Calculated properties

B2O3 in Cc; r²SCAN; shear modulus G: 170 GPa; elastic modulus (E): 392 GPa; vs expt.: B2O3 (amorphous): Young's modulus = 17.4 GPa (293 K); B2O3 (amorphous, glass): shear modulus = 6.7 GPa (ultrasonic)
MoRh8 in C2/m; r²SCAN; shear modulus G: 160 GPa; elastic modulus (E): 405 GPa
Ba3Sr2(BO3)3Cl in C2221, no spin; r²SCAN; shear modulus G: 26 GPa; elastic modulus (E): 69.4 GPa
Co3Ga2Mn6SiTi6 in P-3m1; r²SCAN; shear modulus G: 87 GPa; elastic modulus (E): 210 GPa
Ca2PbTe3 in Immm; r²SCAN+rVV10; shear modulus G: 26 GPa; elastic modulus (E): 64 GPa
Mn3SiTi2 in R-3m; r²SCAN; shear modulus G: 109 GPa; elastic modulus (E): 247 GPa
AgAlO2 in I-4m2; r²SCAN; shear modulus G: 25 GPa; elastic modulus (E): 69 GPa
TcMn2C in Pnma; GGA-PBEsol; shear modulus G: 96 GPa; elastic modulus (E): 262 GPa
Fe12H2O23Si2 in C2; r²SCAN+U+rVV10; shear modulus G: 43 GPa; elastic modulus (E): 113 GPa
Ti5Mn4 in C2/m; r²SCAN; shear modulus G: 61 GPa; elastic modulus (E): 153 GPa
Cd4P2IBr in I-42m; r²SCAN+rVV10; shear modulus G: 13 GPa; elastic modulus (E): 34 GPa
VMo in Pm-3m; GGA-PBEsol; shear modulus G: 75 GPa; elastic modulus (E): 204 GPa
NbC8 in P6/mmm; r²SCAN; shear modulus G: 139 GPa; elastic modulus (E): 343 GPa
AgMgZnInTe4 in I-4; r²SCAN+rVV10; shear modulus G: 16 GPa; elastic modulus (E): 42 GPa
FeMoF6 in Imma; r²SCAN+U; shear modulus G: 28 GPa; elastic modulus (E): 71 GPa
AsFeTe in P21/c; r²SCAN; shear modulus G: 99 GPa; elastic modulus (E): 232 GPa